* a-InGaZnO₄ (low density, 5.24 g/cc), O atom (bonded to 1 In and 2 Ga; 3.82 Å from the defect) at interstitial H (charge +1; as a hydroxyl; nearest metals Ga at 2.3 Å, Zn at 2.5 Å, In at 2.6 Å, Ga at 2.8 Å and Zn at 3.4 Å): HSE06 on r²SCAN geometries (remark: such values missed their lab check; a learned potential made the glass; includes a lasting rearrangement of the glass) NQCC C_Q for ¹⁷O 5.80 MHz